Calculated properties

a mean-field microkinetic model on rev-vdW-DF2 (worse than guessing on published processes) run on two-step thermal ALD of CoSi2 by exposure of Co/Si-terminated CoSi2(110) to the (η⁵-C5H5)Co(CO)2 precursor and then the SiH3N(CH3)2 co-reactant, doses: 10 Pa for 2 s then 100 Pa for 10 s, with 5 s purges (remark: this model missed its lab check; the precursor already loosens a ligand as it lands; the model has no sink for the precursor's carbon, so any that stays limits growth; no growth of CoSi2, with solid C favoured; that may be false, as this functional puts deposition too far uphill) finished: net Co growth per cycle at 100 °C = 0.00 atoms/nm², net Si growth per cycle at 100 °C = 0.00 atoms/nm², net Co growth per cycle at 200 °C = 0.00 atoms/nm², net Si growth per cycle at 200 °C = 0.00 atoms/nm², net Co growth per cycle at 300 °C = 0.00 atoms/nm², net Si growth per cycle at 300 °C = 0.00 atoms/nm²
a mean-field microkinetic model on optB88-vdW//rev-vdW-DF2 (worse than guessing on published processes) run on thermal ALD of CoAl on Al/Co-terminated CoAl(110) from Co(iPr-dad)2, then AlH3(N(CH3)3), doses: 10 Pa for 2 s then 100 Pa for 10 s, with 5 s purges, iPr-dad: 1,4-diisopropyl-1,4-diazabutadiene (remark: this model missed its lab check; the model has no sink for the precursor's carbon, so any that stays limits growth; the cycles deposit an excess of the co-reactant's metal, with solid AlN favoured; the co-reactant alone keeps depositing its own metal) finished: net Co growth per cycle at 200 °C = 0.013 atoms/nm²
a mean-field microkinetic model on optB88-vdW//rev-vdW-DF2 (worse than guessing on published processes) run on thermal ALD of cobalt on a Co(0001) surface from Co(iPr-amd)2 (iPr-amd = N,N'-diisopropylacetamidinate) followed by H2O, doses: 10 Pa for 2 s then 100 Pa for 10 s, with 5 s purges, iPr-amd: N,N'-diisopropylacetamidinate (remark: this model missed its lab check; the precursor already loosens a ligand as it lands; the model has no sink for the precursor's carbon, so any that stays limits growth; saturation is unsure, as dense layers rebuild the surface; self-limited growth) finished: net Co growth per cycle at 400 °C = 1.6 atoms/nm²